| Crystal | System | Method | Remark | Result |
|---|---|---|---|---|
| Si(NH$_{2}$)$_{3}$(OSiH$_{3}$) + H$_{2}$O$_{2}$ → Si(NH$_{2}$)$_{3}$(OOH) + SiH$_{3}$(OH) (in water) | non-ionized species at 1 mol·L⁻¹ in pure water, solvent not modeled explicitly | LC-ωPBE-D3(BJ)/SMD//B3LYP-D4 | checked against only a few measurements | Gibbs free energy of reaction at 25 °C 24.7 kJ/mol |
| the aqueous reaction HF + Zn(OH)(TeH)(H2O)2 → ZnF(OH)(H2O)2 + TeH2 | undissociated molecules at 1 mol/L in pure water, no explicit solvent | DLPNO-CCSD(T)/CBS//B3LYP-D4 plus ωB97M-V/SMD solvation | checked against only a few measurements; the continuum hydrates HF too weakly | Gibbs free energy of reaction at 25 °C 19.6 kJ/mol |
| the aqueous reaction H2O + In(OH)2(NHInF2(H2O))(H2O) → In(OH)2(NH2)(H2O) + InF2(OH)(H2O) | undissociated molecules at 1 mol/L in pure water, no explicit solvent | DLPNO-CCSD(T)/CBS//B3LYP-D4 plus ωB97M-V/SMD solvation | checked against only a few measurements | Gibbs free energy of reaction at 25 °C 10.3 kJ/mol |
| the aqueous reaction H2O2 + Ge(GeH3)3(OGeH3) → Ge(OOH)(GeH3)3 + GeH3(OH) | undissociated molecules at 1 mol/L in pure water, no explicit solvent | ωB97M-V/SMD//B3LYP-D4 | checked against only a few measurements | Gibbs free energy of reaction at 25 °C -3.1 kJ/mol; electronic reaction energy 2.4 kJ/mol |
| the aqueous reaction H2O2 + [Si(OH)3(OB(OH)3)]⁻ → Si(OH)3(OOH) + [B(OH)4]⁻ | undissociated molecules at 1 mol/L in pure water, no explicit solvent | LC-ωPBE-D3(BJ)/SMD//B3LYP-D4 | checked against only a few measurements; continuum solvation is poor at so high a charge | Gibbs free energy of reaction at 25 °C 36.8 kJ/mol |
| H$_{2}$O + Si(OH)$_{3}$(SiH$_{2}$PH$_{2}$) → Si(OH)$_{4}$ + SiH$_{3}$(PH$_{2}$) (in water) | non-ionized species at 1 mol·L⁻¹ in pure water, solvent not modeled explicitly | DLPNO-CCSD(T)/CBS//B3LYP-D4 plus ωB97M-V/SMD solvation | checked against only a few measurements | Gibbs free energy of reaction at 25 °C -123.5 kJ/mol |
| Si(NH$_{2}$)$_{2}$(NHSiH$_{3}$)$_{2}$ + H$_{2}$O$_{2}$ → SiH$_{3}$(NH$_{2}$) + Si(NH$_{2}$)$_{2}$(OOH)(NHSiH$_{3}$) (in water) | non-ionized species at 1 mol·L⁻¹ in pure water, solvent not modeled explicitly | ωB97M-V/SMD//B3LYP-D4 | checked against only a few measurements | Gibbs free energy of reaction at 25 °C -24.5 kJ/mol; electronic reaction energy -15.4 kJ/mol |
| reaction HCl + Hf(OH)₃(NHHfF₃) → HfF₃Cl + Hf(OH)₃(NH₂) in aqueous solution | undissociated species, c = 1 mol/L, pure H2O as implicit solvent only | r2SCAN-D4/SMD//B3LYP-D4 | checked against only a few measurements | Gibbs free energy of reaction at 25 °C -73.0 kJ/mol |
| HF + Zn(OH)(SeH)(H$_{2}$O)$_{2}$ → ZnF(OH)(H$_{2}$O)$_{2}$ + SeH$_{2}$ (in water) | non-ionized species at 1 mol·L⁻¹ in pure water, solvent not modeled explicitly | ωB97M-V/SMD//B3LYP-D4 | checked against only a few measurements; the continuum hydrates HF too weakly | Gibbs free energy of reaction at 25 °C 9.9 kJ/mol; electronic reaction energy 23.6 kJ/mol |
| CH$_{3}$C(O)OOH + Si(OH)$_{3}$(SiH$_{2}$SiH$_{3}$) → CH$_{3}$COOH + Si(OH)$_{3}$(OSiH$_{2}$SiH$_{3}$) (in water) | non-ionized species at 1 mol·L⁻¹ in pure water, solvent not modeled explicitly | ωB97M-V/C-PCM//B3LYP-D4 | checked against only a few measurements | Gibbs free energy of reaction at 25 °C -537.5 kJ/mol |
| reaction between CH$_{3}$C(O)OOH and Si(OH)$_{3}$(Ge(GeH$_{3}$)$_{3}$) forming CH$_{3}$COOH and Si(OH)$_{3}$(OGe(GeH$_{3}$)$_{3}$) in aqueous solution | non-ionized species at 1 mol·L⁻¹ in pure water, solvent not modeled explicitly | LC-ωPBE-D3(BJ)/SMD//B3LYP-D4 | checked against only a few measurements | Gibbs free energy of reaction at 25 °C -446.8 kJ/mol |
| reaction between CH$_{3}$C(O)OOH and SiF$_{3}$(Si(GeH$_{3}$)$_{3}$) forming CH$_{3}$COOH and SiF$_{3}$(OSi(GeH$_{3}$)$_{3}$) in aqueous solution | non-ionized species at 1 mol·L⁻¹ in pure water, solvent not modeled explicitly | PBE0-D3(BJ)/SMD//B3LYP-D4 | checked against only a few measurements | Gibbs free energy of reaction at 25 °C -477.2 kJ/mol |